Calculated properties

Task: estimate the DFT-PBEsol result for In2AsN (#115).
Answer: volume 21.2 Å³ per atom

Q: What does DFT-PBEsol give for Nb3Zn (#25)?
A: The density of states within about 0.2 eV of the Fermi level is 0.980 states/eV per atom and the mean Fermi velocity is 3.053 10⁵ m/s.

Q: What does DFT-PBE give for Cs2LiInBr6 (#225)?
A: The lowest optical phonon at the zone centre (negative if imaginary) is 19.55 cm⁻¹.

Task: estimate the RPBE result for CoRh (Cmcm) (remark: not the ground state).
Answer: net magnetic moment 1.35 μB per atom